Crystal  Space group  Case  Theory  Result
AgPd3Zn2Si4  No. 5  -  HSE12  DOS within ~0.4 eV of E_F 0.219 states/eV per atom; mixing energy relative to Pd2ZnSi2 and Ag2ZnSi2 in the C2/m structure -6.605 meV per atom
Sr4Ag  No. 87  (001) facet, film thickness 8.1 Å  DFT (r2SCAN)  work function 2.65 eV